fluorite-type CaF2, migration of the B interstitial, +3 charge state by r²SCAN (remark: 1 of the search's elastic bands or relaxations gave no result, which could hide a lower path; this method missed its lab check) -> migration barrier (in all three dimensions) 0.83 eV
monoclinic ZrO2, (Mg_{Zr}–Ga_{Zr}) defect complex by HSE (remark: the host may rearrange around Ga_Zr–Mg_Zr(0)) -> binding energy (positive if they attract) (Ga_Zr(0) + Mg_Zr(0) → Ga_Zr–Mg_Zr(0)) 1.04 eV
10H-ZnS, Cu_{Zn}, site 2b at 1/3 2/3 0.4 by r²SCAN with HSE06 band edges -> transition level above valence band (0/-1) 1.20 eV, transition level below conduction band (0/-1) 2.19 eV; vs experiment: ZnS (zinc blende, F-43m): defect level above the valence band = 1.2 eV (for Cu, acceptor)
MgTiF6 (R-3), (11-20) surface, ending in half a plane of F over half a plane of F and F, from the bulk band edges by HSE -> ionization energy 11.91 eV